- Cu3AsS4 (I-42m): r2SCAN+rVV10 (remark: 62% if the elements aren't told apart) Wulff area fraction of the main facet family 49 %
- Y4HfN5 (Immm): DFT-LDA (remark: 100% if the elements aren't told apart) Wulff area fraction of the main facet family 66 %
- ordered Hf0.25Ti0.75N (Cmmm): r²SCAN (remark: 100% if the elements aren't told apart) Wulff area fraction of the main facet family 67 %
- HfMoAl (Amm2): r²SCAN (remark: 30% if the elements aren't told apart) Wulff area fraction of the main facet family 17 %
- Fe6Ga (R-3m): r²SCAN (remark: 34% if the elements aren't told apart) Wulff area fraction of the main facet family 22 %
- Mg5Al7O16 (P2/m): r²SCAN (remark: 72% if the elements aren't told apart) Wulff area fraction of the main facet family 42 %
- ordered Mg0.2Hg0.8Se (I-4m2): r2SCAN+rVV10 (remark: 71% if the elements aren't told apart) Wulff area fraction of the main facet family 38 %
- Zr3TaSi2 (Fmm2): r2SCAN+rVV10 (remark: 58% if the elements aren't told apart) Wulff area fraction of the main facet family 29 %
- Nb2W5 (R-3m): r²SCAN (remark: 64% if the elements aren't told apart) Wulff area fraction of the main facet family 35.7 %
- Sc5GaS4 (I4/m): r2SCAN+rVV10 (remark: 92% if the elements aren't told apart) Wulff area fraction of the main facet family 58 %
- ordered Hf0.5Zr0.5C (P4/mmm): r2SCAN+rVV10 (remark: 100% if the elements aren't told apart) Wulff area fraction of the main facet family 67 %
- LaThCo4 (Pmmm): r²SCAN (remark: 78% if the elements aren't told apart) Wulff area fraction of the main facet family 52 %
- Ba2Ga3Ge (Fmmm): r2SCAN+rVV10 (remark: 81% if the elements aren't told apart) Wulff area fraction of the main facet family 57 %
- ordered Hg0.2Cd0.8O (I4/m): r²SCAN (remark: 99% if the elements aren't told apart) Wulff area fraction of the main facet family 67 %
- Sc6Sb5Te (C2/m): r2SCAN+rVV10 (remark: 100% if the elements aren't told apart) Wulff area fraction of the main facet family 67 %
- Y5Bi4Te (I4/m): r2SCAN+rVV10 (remark: 100% if the elements aren't told apart) Wulff area fraction of the main facet family 67 %